Calculated properties

Compound	Space group	Method	Result
RuMg	P4/mmm, no. 123	r²SCAN	root-mean-square Fermi velocity 5.87 10⁵ m/s
Au4Cd3Zn	Cmmm	r²SCAN	root-mean-square Fermi velocity 13.28 10⁵ m/s; plasma frequency along a 7.88 eV; plasma frequency along b 7.95 eV; plasma frequency along c 7.96 eV